DFT results

Y3Mg7Pt4 (C2/m) was studied in r2SCAN, where its interband ε2 (3 eV) equals 7.4 and its interband ε2 (5 eV) equals 4.7.
Within r2SCAN, La2RuSi (Amm2) is found to have a shear modulus of 16.9 GPa, a Young's modulus of 46.4 GPa, a Poisson ratio of 0.37, a density of 6.70 g/cm³, a hydrostatic bulk modulus of 56.0 GPa and a universal anisotropy index of 1.7.